Simulation summary

compound & space group & system & method & remark & result \\
\hline
trimolybdenum silicide & Pm-3n & P_i diffusion, p(PH3) = p(H2) = 1 bar, assuming a dilute solution and no compound formation & PBEsol + harmonic transition-state theory on rescaled r2SCAN geometries and vibrations & not checked against measurements & log10 of the permeability in atoms/(m s) (100 °C) -47.5; log10 of the permeability in atoms/(m s) (400 °C) -16.2; log10 of the permeability in atoms/(m s) (800 °C) -1.5 \\
Co65Mo35 (amorphous) & - & MQ model, ferromagnetic initialisation, without lattice vibrations, both spin channels conducting in parallel & PBEsol + Kubo-Greenwood & this method missed its lab check on glasses; spin mixing could raise it; a learned potential made the glass & residual resistivity 110 μΩ cm \\
reaction Si3H8* → SiH3SiH2SiH2* + H* on Si-terminated MnP-type RhSi(011) (axes b < a < c) precovered with 4.4 CH2CHCH2 per nm² & - & in-plane cell area 1.58 nm² & harmonic transition-state theory on RPBE//rev-vdW-DF2 & the layer rearranges into a higher form than its reference, and a lower one may exist & log10 of the reaction probability per collision from the gas (300 °C, if the layer doesn't block it) -28.7 \\
hydroxylated monoclinic HfO2(001), with 7.6 bridging OH per nm² & - & reaction O-H* + O-Ta(NMe2)4* → (O)2Ta(NMe2)3* + HNMe2 (later ligand exchange; following O-H* + Ta(NMe2)5 → O-Ta(NMe2)4* + HNMe2; the grafted Ta is bonded to two O and one OH of the surface), 1.06 nm² cell & r2SCAN+rVV10 & this method missed its lab check on barriers; a higher saddle may lie on the way & activation barrier 0.20 eV; reverse barrier (from the adsorbed products) 1.14 eV \\
amorphous InGaZnO_x (In/Ga/Zn molar ratio 1/3/2) & - & O atom (bonded to 1 In and 2 Ga; 2.57 Å from the defect) at an O vacancy (charge +2; the missing O was bonded to 2 In, 1 Ga and 1 Zn; nearest metals Zn at 2.2 Å, In at 2.3 Å, In at 2.3 Å, Ga at 2.9 Å and Ga at 3.2 Å) & r²SCAN & not checked against measurements; a learned potential made the glass; without the cell's charged background, about 0.2 eV higher per unit of positive charge; with the core hole its sign may differ & initial-state O 1s binding-energy shift (relative to its element's mean in the defect-free film) 0.77 eV; initial-state O 1s binding-energy shift (relative to the same atom without the defect) 0.56 eV \\
initially bare α-Al2O3(0001), after replacing 10.2 O per nm² by S & - & reaction O(surface) + 1/2 S2(g) → S(surface) + 1/2 O2(g), surface area of 1.37 nm² per cell & rev-vdW-DF2//r2SCAN+rVV10 & not checked against measurements; a rebuilt layer, which a real surface needn't reach & mean reaction energy (from zero up to this coverage) 2.38 eV \\
the gas-phase abstraction MoHCp(CO)3 + CH3 → MoCp(CO)3 + CH4 & - & - & ωB97X-D3(BJ) & - & activation entropy at 298 K and 1 bar (from separated reactants, doublet path) -117.9 J/(mol K); zero-point contribution to the activation enthalpy (from separated reactants, doublet path) 3.6 kJ/mol \\
clean TiN(100) & - & C atom (in CH3; bonded to 3 H, and to Ti of the surface) of the adsorbed product of the step AlMe2Cl → AlMeCl* + Me*, coverage 0.86 × 10¹⁴ cm⁻² & r2SCAN ΔSCF on r2SCAN+rVV10 geometries & not checked against measurements; the program warned about the relaxation's electronic state; the product may have lower forms & core-level C 1s binding-energy shift (relative to C bonded to 3 H and Al in gaseous AlMe2Cl, after adding the adsorbate-free surface's work function) -4.27 eV; initial-state part of the C 1s shift (relative to C bonded to 3 H and Al in gaseous AlMe2Cl, after adding the adsorbate-free surface's work function) -1.72 eV; final-state (screening) part of the C 1s shift (relative to C bonded to 3 H and Al in gaseous AlMe2Cl, after adding the adsorbate-free surface's work function) -2.55 eV \\
F-covered Si(111) at 15.6 F atoms/nm², starting from the clean (2×2) reconstruction with adatoms and rest atoms & - & removal of one surface atom as SiF4(g), surface area of 1.53 nm² per cell & HSE06//r2SCAN+rVV10 & not checked against measurements; a rebuilt layer, which a real surface needn't reach; an upper bound & removal energy (at the easiest site found, with any ligands taken from the surface) 1.65 eV \\
Ag segregated at the Σ9 (114)[1-10] symmetric tilt grain boundary in fcc Rh & - & Γ = 1/1.23 atoms/nm² & r²SCAN & not checked against measurements; the host has moments that may be an artifact; the fracture surfaces are metastable & free-surface segregation energy from a substitutional site in bulk Rh (negative if bound) (solute left where the cleavage finds it) -0.76 eV \\
Ruddlesden-Popper Sr4Ti3O10 with 1 La for Sr and 1 Na for Sr in 2 formula units & - & lowest arrangement found, stress-free, space group P1, the ideal Ruddlesden-Popper cell's axes a ≤ b, single domain at 0 K and fixed strain & r2SCAN+rVV10 with PBEsol's Born charges and ε∞ & this method missed its lab check; the Ruddlesden-Popper cell can't hold tilts that may lower it; the cell is polar, so this may be a frozen ferroelectric's response; its force constants are noisier than usual & lowest principal static permittivity 25.9; middle principal static permittivity 128; highest principal static permittivity 169 \\
aqueous-phase scission of the aluminum–nitrogen bond in Al(NH2)2(NH3)-NHAl(NH2)2(NH3) (a molecular model for AlN) by HF & - & 1 M etchant, 3 more waters treated explicitly, bond from the metal to the incoming group forms first & r2SCAN-D4/SMD//B3LYP-D4 & this method missed its lab check; the metal has fewer neighbors than in many solids, so may react far more easily than its film; the metal may hold too few waters; ωB97M-V's barriers on metals are below measured ones; forms with a further bridge, which can be much lower, were left out & Gibbs energy barrier at 25 °C (largest rise from the reactants or any minimum reached first) 46.4 kJ/mol; log10 of the Eyring rate per bond in s⁻¹ (25 °C, 1 mol/L of etchant) 4.7 \\
Si3N4 (amorphous, surface NH2: 4.3 nm⁻², surface NH: 4.3 nm⁻²) & - & etch step (*N)2SiF2 + HF(g) → (*N)SiF3 + *NH (HF breaking the Si-N back bond, with a neighbouring group of the surface as the proton's relay; once the site has reacted with 1 HF), cleavage of the 1.73 Å bond of the Si initially coordinated by F at 1.59 and 1.60 Å and N at 1.72 and 1.73 Å, cell area 1.16 nm² & HSE06-D3(BJ)//r2SCAN+rVV10 & not checked against measurements; its edge-sharing tetrahedra may be unusually reactive; one patch of a glass that a learned potential made; one site of one small amorphous model; the surface is metastable, as it has a lower form & reaction energy (from the separated reactants to the product) -1.24 eV \\
isolated slab of 6 cation layers cleaved from bulk rutile TiO2 (P42/mnm) along the (110) plane & - & 2×1 cell, bare, Ta–N codoped (1 Ta for Ti, 1 N for O) per 38 Å² cell, dopants in the outermost cation layer & r2SCAN+rVV10 & not checked against measurements & solution energy (taking up monoclinic TaON and giving off rutile TiO2) 0.286 eV per Ta; change on doping in the vacuum-level step (face near the dopants minus far face) -0.28 eV \\
reaction of HOCl with GeH3(GeH3) in water to give HCl and GeH2(OH)(GeH3) & - & non-ionized species at 1 mol·L⁻¹ in pure water, solvent not modeled explicitly & PBE0-D3(BJ)/SMD//B3LYP-D4 & checked against only a few measurements & Gibbs energy of reaction at 25 °C -265.2 kJ/mol \\
osmium & P63/mmc & vacancy-assisted Bi migration, substituting for Os, as a complex with a vacant Os site & optB86b-vdW on r2SCAN geometries & the same calculation in r2SCAN missed its lab check on differences between solutes & activation energy of diffusion with equilibrium vacancies 5.46 eV; activation energy of diffusion at a fixed vacancy concentration 2.15 eV \\